{"formula": "orthorhombic Si2Te", "sg": "Cmcm", "xc": "G0W0@HSE06 with spin-orbit coupling", "signed inversion gap at the G0W0 level (negative when bands are inverted) [eV]": 0.76, "G0W0 class margin [eV]": 0.76, "lasting inversion energy from one-shot GW [eV]": 0.76}
{"formula": "monoclinic Li2Cu2O3", "sg": "C2", "xc": "r2SCAN meta-GGA", "total magnetic moment per atom [μB/atom]": 0.00}
{"formula": "monoclinic PdIn2Se4", "sg": "C2/c", "xc": "r²SCAN+rVV10", "computed band-gap energy [eV]": 0.00}
{"formula": "monoclinic ZrSi2N4", "sg": "P21/c", "xc": "r2SCAN meta-GGA", "formation energy [eV atom⁻¹]": -1.36}